Calculated properties

According to r2SCAN with spin-orbit coupling, Pb3TiO5 in P21 has a r²SCAN spin-splitting energy ΔE at the CBM of 24 meV and a valley splitting at the valence band maximum (r2SCAN) of 0.000 meV.

According to r2SCAN with spin-orbit coupling, ordered Sr0.25Ca0.75O in #221 has a r²SCAN spin-splitting energy ΔE at the CBM of 0.000 meV, a r2SCAN k-linear spin-splitting coefficient at the CBM of 0.00 eV Å, a Rashba-like share of the spin pattern at the bottom of the conduction band (r2SCAN meta-GGA) of 0.00 % and a valley splitting at the valence band maximum (r2SCAN) of 0.000 meV.

At the r2SCAN with spin-orbit coupling level, Cu3 P1 S2 Se2 in #31 shows a r²SCAN spin-splitting energy ΔE at the CBM of 0.000 meV, a r2SCAN k-linear spin-splitting coefficient at the CBM of 0.13 eV Å, a Rashba-like share of the spin pattern at the bottom of the conduction band (r2SCAN meta-GGA) of 96 %, a fraction of the CBM spin texture along a single axis (r2SCAN) of 71 %, an overall single-axis fraction of the CBM spin texture (r2SCAN) of 70 % and a valley splitting at the valence band maximum (r2SCAN) of 0.000 meV.